First-principles data

When Re_i in TiAlN2 (I4_1/amd) (ordered alloy) is calculated with PBEsol on r2SCAN geometries (remark: not checked against measurements), the solution energy of Re relative to bulk Re is 11.02 eV.
We ran PBEsol on rescaled r2SCAN geometries on the V_Mo–Cl complex in Mo2C (Pbcn) (Cl in a Mo vacancy surrounded by 3 Mo and 4 C, C host atoms displaced from ideal sites, vacancy creation included, Cl supplied by HCl decomposition to H2, removed Mo to pure Mo) (remark: not checked against measurements) and found that its solution energy without ZPE correction is 4.49 eV and its E_sol incl. r2SCAN ZPE is 4.50 eV.
When Pt_Ti in TiSi (Pnma) is calculated with DFT (r2SCAN) (remark: not checked against measurements), the solution energy of Pt relative to bulk Pt and bulk Ti is 2.00 eV.
We ran PBE0-D3(BJ) on r2SCAN+rVV10 geometries on one N2 molecule in amorphous As2Se3 (at one cell's lowest site, centred 2.84 Å from the nearest atom of the undisturbed glass, closest contact N to Se 3.15 Å) (remark: not checked against measurements; a learned potential made the glass) and found that its incorporation energy relative to the isolated gas species (negative if bound) is -0.10 eV.
We ran DFT (r2SCAN) on Sb_N in ZrN (Fm-3m) (remark: not checked against measurements) and found that its defect formation energy of dissolved Sb, chemical potentials set by bulk Sb and N2 is 9.55 eV.
We ran PBEsol on r2SCAN geometries on Sc_Si in Ni3Si (Pm-3m) (remark: not checked against measurements) and found that its solution energy of Sc relative to bulk Sc and bulk Si is 0.83 eV.
We ran optB86b-vdW on r2SCAN geometries on Si on Zr's site in ZrB2 (P6/mmm) (remark: not checked against measurements; may not be converged with the cell's size) and found that its solution energy of Si relative to bulk Si and bulk Zr is 6.03 eV.
We ran RPBE on r2SCAN geometries on vanadium in an interstitial position in TiSi2 (Cmcm) (remark: not checked against measurements) and found that its solution energy of V relative to bulk V is 2.46 eV.
When Au on N's site in MoN (Pnma) (rich limits set by the pure elements or spontaneous vacancies, ignoring other compounds) is calculated with DFT (r2SCAN) (remark: not checked against measurements; the perfect host can distort, which makes this less sure), the Au impurity formation energy in the Mo-rich limit, referenced to bulk Au is 6.49 eV and the Au impurity formation energy in the N-rich limit, referenced to bulk Au is 7.51 eV.
When In_Al in AuAl2 (Fm-3m) is calculated with DFT (r2SCAN) (remark: not checked against measurements), the solution energy of In relative to bulk In and bulk Al is 0.63 eV.
We ran DFT (r2SCAN) on interstitial P in HfN (Fm-3m) (most stable site, P takes a site of N and pushes that atom out, P next to 1 N, host N displaced off the lattice sites, P taken from PH3 with release of H2) (remark: not checked against measurements; the small cell strains the interstitial, raising its energy) and found that its solution energy without ZPE correction is 6.22 eV and its heat of solution with zero-point correction is 6.07 eV.
When Zn_Rh in RhSi (Pnma) (chemical-potential range limited by precipitation of the pure elements or by vacancies forming spontaneously, without other compounds as competing phases) is calculated with PBEsol on r2SCAN geometries (remark: not checked against measurements), the Zn impurity formation energy in the Rh-rich limit, referenced to bulk Zn is 2.10 eV and the Zn impurity formation energy in the Si-rich limit, referenced to bulk Zn is 0.33 eV.